| Compound | Case | Method | Remark | Result |
|---|---|---|---|---|
| Cu (111), bare | reaction RuO4 → RuO3* + O* at a full inhibitor layer of isopropanol (bound by iPrOH → C3H7O* + ½ H2; 3.4 per nm²), 1.48 nm² supercell | r2SCAN+rVV10 | the inhibitors move aside, over an unknown barrier | atoms-in-molecules (AIM) charge of the reacting Ru atom at the transition state 1.53 e; atoms-in-molecules (AIM) charge of the reacting O atom at the transition state -1.05 e |
| Ru (0001), bare | reaction Hf(NMe2)4 → C8H23HfN4* + H* (by C-H scission; Hf(NMe2)4 = tetrakis(dimethylamido)hafnium) at a full inhibitor layer of CF3C2H4SH (bound by CF3C2H4SH → C3H4SF3* + ½ H2; 5.7 per nm²), less one molecule per cell,, 1.57 nm² supercell | r2SCAN+rVV10 | an unconfirmed saddle; the reference layer relaxed to a lower form | atoms-in-molecules (AIM) charge of the reacting Ru atom at the transition state 0.01 e; atoms-in-molecules (AIM) charge of the reacting C atom at the transition state 0.59 e; atoms-in-molecules (AIM) charge of the reacting H atom at the transition state -0.20 e |
| disordered RuO<sub>2</sub> adlayer on Ru(0001) with surface OH coverage of 3.8 per nm² (model of native RuOx on Ru) | reaction Ru(chd)(CO)3 → RuC9H8O3* (in which its C bonds to the surface's O; Ru(chd)(CO)3 = tricarbonyl(1,3-cyclohexadiene)ruthenium), 1.57 nm² supercell | r2SCAN+rVV10 | one patch of a glass that a learned potential made | atoms-in-molecules (AIM) charge of the reacting Ru atom at the transition state 0.96 e; atoms-in-molecules (AIM) charge of the reacting C atom at the transition state 1.06 e |